- rhombohedral Sb3AsTe3 (R3m), neutral vacant Te site (Va(Te)), Te-rich: r²SCAN energy of formation 1.4 eV
- trigonal RbK2TbV2O8 (P-3m1), (01-12) slab: r²SCAN surface energy per unit area 0.5 J/m^2
- L12 ScRh3, neutral vacant Rh site (Va(Rh)), Rh-rich: r²SCAN energy of formation 1.9 eV
- calcite-type InBO3 (R-3c): DD-r2SCANH with spin-orbit coupling minimum direct energy gap less the fundamental gap with the dielectric-dependent hybrid DD-r²SCANH 0.50 eV
- monoclinic TaPt3 intermetallic (P21/m), (1 0 0) slab: r²SCAN electron work function 5.2 eV
- Sr3Ga2O6 (R-3c): HSE cell volume per atom 16 Å^3/atom
- monoclinic Ac2RuO6 (actinium ruthenium oxide) (P21/c): r²SCAN ρ 7.68 g cm⁻³, signed distance to the hull of all other phases (positive above) 17 meV atom⁻¹, cohesive energy 5.92 eV per atom
- tetragonal TiSn2O6 (titanium tin oxide) (P42/mnm): r²SCAN cell volume per atom 12 Å^3/atom
- cinnabar-type HgSe, substitutional As impurity at the Se site (As(Se)): r2SCAN+rVV10, against HSE06's band edges deepest defect transition level, from the nearer of the VBM and CBM 0.48 eV, donor energy level below the bottom of the conduction band 0.94 eV, acceptor transition level relative to the valence band maximum 0.48 eV, classical carrier capture barrier ΔE_b 0.49 eV, peak position of the acceptor luminescence band 0.73 eV
- HfPtGe (Pnma), (210) surface: r²SCAN electron work function 4.4 eV
- orthorhombic Ba2HoCu2CoO7 (Pmmm): r2SCAN+U E_f -2.2 eV per atom
- orthorhombic Co5Al3 intermetallic (Cmmm), (0 0 1) slab: r²SCAN surface energy per unit area 2.3 J/m^2
- orthorhombic TmNiGe2 (thulium nickel germanide) (Cmcm): r²SCAN ρ 9.05 g cm⁻³, signed distance to the hull of all other phases (positive above) 14 meV atom⁻¹, electronic density of states at the Fermi level N(E_F) 0.36 per eV per atom
- trigonal Ni5Cu4 intermetallic (P-3m1): r²SCAN E_f 0.0 eV per atom
- cubic HgAl2O4 (mercury aluminum oxide) (Fd-3m): r²SCAN net spin moment 0.0 μB/atom
- monoclinic Ba24Sr11MgO36 (barium strontium magnesium oxide) (Pm): r2SCAN0 E_f -2.8 eV per atom
- tetragonal BaPdGa2Ge (barium palladium gallium germanide) (I4mm), (1 0 3) slab: r²SCAN (remark: on the Ga side of (103), O next to Ba, H to Pd) dissociation barrier of adsorbed H2O (r2SCAN) 0.51 eV, DFT-r2SCAN transition-state energy for bond cleavage in H2O -0.272 eV
- monoclinic Pt6Si5 (platinum silicide) (P21/m), (0 0 1) slab: r²SCAN surface energy per unit area 1.6 J/m^2
- Ba4BiS2 (Cmcm), (011) surface: DFT-LDA electron work function 2.2 eV
- monoclinic ordered Sc0.25In0.75N (Cm): r2SCAN+rVV10 E_f -0.6 eV per atom
- orthorhombic Mg7Ga intermetallic (Pmmn), elements: metals: r²SCAN minimum swap energy ΔE_swap over pairs of unlike atoms 0.16 eV
- orthorhombic Nd3Ru2Ga3 intermetallic (Cmcm): r²SCAN (remark: 4f moments left out) net spin moment 0.0 μB/atom
- Sb2SeS2 (Pnma): r2SCAN+rVV10 ρ 4.57 g cm⁻³, signed distance to the hull of all other phases (positive above) 89 meV atom⁻¹, cohesive energy 3.11 eV per atom
- ZrTiN2 (R-3m), neutral N vacancy: r²SCAN vacancy-induced change in total magnetic moment 0.00 Bohr magnetons
- Ni7GaAs2 (I4/mmm): r²SCAN E_f -0.3 eV per atom
- tetragonal ordered Ba0.5Ca0.5S (P4/mmm): r²SCAN G-modulus 31 GPa, tensile modulus 77 GPa
- monoclinic SnSe5 (tin selenide) (C2/m): DD-r2SCANH with spin-orbit coupling minimum direct energy gap less the fundamental gap with the dielectric-dependent hybrid DD-r²SCANH 0.51 eV
- BiSbTe3 (R3m): r2SCAN+rVV10 cell volume per atom 34 Å^3/atom
- NaTeF5 (Pnma): r²SCAN E_f -2.5 eV per atom
- La5V3O7S6 (Pmmn): r²SCAN K_0 110 GPa
- tetragonal BaAc5Te8 (barium actinium telluride) (I-4): r2SCAN+rVV10 K_0 50 GPa
- rhombohedral Nb3Mo3SnSi (niobium molybdenum tin silicide) (R3), (10-11) slab: r²SCAN surface energy per unit area 2.4 J/m^2